## HfZr3Ti4As4 [#38]
LDA results
remark: doubtful: it includes the strain energy of another functional's geometry
formation energy referenced to the I4/mmm phases of ZrTiAs and HfTiAs: 0.807 meV/atom